Simulation summary

Task: estimate the r²SCAN result for SrMn₂AsP in I4mm, tetragonal.
Answer: G-modulus 25.5 GPa, Young's modulus (Y) 65.9 GPa, Poisson's ratio (μ) 0.29, theoretical density 4.85 g/cm3, hydrostatic bulk modulus 52.8 GPa and universal anisotropy index (5G_V/G_R + K_V/K_R − 6) 1.8

Task: estimate the r²SCAN result for Mg₈InSn₄ in Pm3̄m, cubic.
Answer: Sn 5p orbital occupancy per atom 4.3 and occupied Sn 5p band center relative to the Fermi level -2.95 eV

Q: What does r²SCAN give for Ti3PdIn4 in P4/mmm?
A: The N(E_F) is 0.55 per eV per atom.

Task: estimate the HSE06 result for Cu₂SnS₃ in Cmc2₁, orthorhombic.
Answer: calculated energy band gap 0.70 eV

Task: estimate the r²SCAN result for NaS3 in P21/c.
Answer: effective mass of holes at an angle of 17° to [101] 0.79 m_e, hole eff. mass (b direction) 1.8 m_e and effective mass of holes at an angle of 17° to [101̄] 2.5 m_e

Q: What does r²SCAN+U+rVV10 shifted to the HSE06 gap give for CsFeSbCl₆ in C2, monoclinic?
A: The long-wavelength index of refraction is 1.83, the optical permittivity ε_opt is 3.35, the refractive index at 589 nm is 1.89, the long-wavelength birefringence is 0.042, the Δn at 589 nm is 0.052 and the V-number is 18.

Q: What does r²SCAN give for Ba₆IrPt₂ in R3̄, rhombohedral?
A: The V_zz at the Ba nucleus is -5.06 ×10²¹ V/m², the barium electric field gradient (EFG) asymmetry parameter is 0.62, the absolute value of the nuclear quadrupole coupling constant of barium is 28.9 MHz and the highest nuclear quadrupole resonance frequency of barium is 15.3 MHz.

Task: estimate the r²SCAN+U shifted to the HSE06 gap result for Li₅MoO₅ in C2/m, monoclinic.
Answer: RI at 589 nm (vibration direction 26° from a) 1.99, index of refraction at 589 nm along a principal axis tilted 22° from b 2.18 and 589 nm refractive index for polarization 50° off the c-axis 2.21

Task: estimate the r²SCAN result for NiPdPt₄ in P4/mmm, tetragonal.
Answer: imaginary part of the dielectric constant due to interband transitions at 3 eV 11 and imaginary part of the dielectric constant due to interband transitions at 5 eV 4.8

Q: What does r²SCAN give for CoNi₃ in P6₃/mmc, hexagonal?
A: The Co 3d orbital occupancy per atom is 7.7, the occupied Co 3d band center relative to the Fermi level is -3.18 eV, the Ni 3d orbital occupancy per atom is 8.8 and the occupied Ni 3d band center relative to the Fermi level is -2.48 eV.

In the lab, TiS3 (phase not stated) shows a density of 3.21 g/cm³ (powder, monoclinic).
Q: What does r²SCAN+rVV10 give for TiS3 in Cmcm?
A: The distance to the convex hull is 5 meV/atom, the cohesive energy is 4.69 eV per atom and the theoretical density is 3.17 g/cm3.

Q: What does r²SCAN give for La₄Sn₂N in P2₁/m, monoclinic?
A: The J_s is 0.045 T and the P(E_F) is 24 %.

Task: estimate the r²SCAN+rVV10 result for La₃RhSb in Pnma, orthorhombic.
Answer: La-5d N(E_F) per eV per La atom 0.98, La-4f N(E_F) per eV per La atom 0.095, Rh-4d N(E_F) per eV per Rh atom 0.15, Sb-5s N(E_F) per eV per Sb atom 0.013 and Sb-5p N(E_F) per eV per Sb atom 0.13

Q: What does r²SCAN give for HfMn₄Al₈ in I4/mmm, tetragonal?
A: The Bader partial charge averaged over Hf sites is 1.39 e, the Bader partial charge averaged over Mn sites is -1.38 e and the Bader partial charge averaged over Al sites is 0.51 e.

Task: estimate the r²SCAN result for Ca₂PdGe₂ in C2/m, monoclinic.
Answer: λ at the reflectance dip 680 nm and reflectance at the dip 38 %

Q: What does r²SCAN+rVV10 give for K₂EuBr₄ in Pbam, orthorhombic?
A: The calculated smallest valence-to-conduction band separation at the same k-point is 1.13 eV.